Simulation summary

Compound, Symmetry, Theory, Result
Al15Sn8SbO32, P1, r2SCANh, computed Eg^SOC 3.73 eV; density 4.13 g/cm³; E_compound − E_competing phases 142 meV/atom
Li12Mg3Hf2Zr7N18, Cm, HSE06, computed Eg^SOC 2.86 eV
Ca17AgMo5TcO36, P1, HSE06, computed Eg^SOC 1.64 eV
Ag15Al16RhSe24S8, P1, r2SCANh, computed Eg^SOC 2.04 eV; density 4.75 g/cm³; E_compound − E_competing phases 26 meV/atom
TlIn15Sn16O56, R-3m, HSE06, computed Eg^SOC 1.84 eV
Sr16Ti6IrTaO32, P-1, r2SCANh, computed Eg^SOC 1.74 eV; density 5.59 g/cm³; E_compound − E_competing phases -4 meV/atom
Ba4Pb3TiO12, Im-3m, HSE06, computed Eg^SOC 1.55 eV; density 7.93 g/cm³; E_compound − E_competing phases 22 meV/atom
Ca24IrSb7(BO3)8, P-3m1, r2SCANh, computed Eg^SOC 1.63 eV; density 3.59 g/cm³; E_compound − E_competing phases 40 meV/atom
CuZn6Be6SnS14, P1, r2SCANh, computed Eg^SOC 1.31 eV; density 3.62 g/cm³; E_compound − E_competing phases 90 meV/atom
(NO2)7Pd(NO)(PF6)8, Pm, HSE06+D3, computed Eg^SOC 2.63 eV; density 2.67 g/cm³; E_compound − E_competing phases 21 meV/atom
Sr16Ca8NiTi23O72, P4/mmm, HSE06, computed Eg^SOC 2.30 eV
CdZn7Se8, F-43m, HSE06, computed Eg^SOC 2.08 eV
PbCu16Zn8Ge7S32, P-4, r2SCANh, computed Eg^SOC 1.06 eV; density 4.53 g/cm³; E_compound − E_competing phases 12 meV/atom